Computed values

[transition-state theory on optB88-vdW//r²SCAN+rVV10] clean (110) surface of tungsten, reaction Hf(NMe2)4 → C8H23HfN4* + H* (by C-H scission; Hf(NMe2)4 = tetrakis(dimethylamido)hafnium) at a full inhibitor layer of methanesulfonic acid (bound by MeSO3H → CH3SO3* + ½ H2; 6.1 per nm²), 1.48 nm² cell, gas at 10 Pa (remark: not checked against measurements; a product has no bond to the surface, and might desorb; an inhibitor lifts off the surface, over an unknown barrier; an unconfirmed saddle; assumes that the H is carried off; includes a rearrangement of the surface; the inhibitors move aside, over an unknown barrier; with estimated vibrations): log10(net TOF / s⁻¹) at 150 °C, without competing reactions = -8.2, log10(net TOF / s⁻¹) at 250 °C, without competing reactions = -8.0, log10(net TOF / s⁻¹) at 350 °C, without competing reactions = -7.7